crystal  symmetry  method  formation enthalpy [eV/atom]
Co₃Sn₄  C2/m, No. 12  r²SCAN  0.07
SiAs4Se8  C2  HSE06+D3  -0.14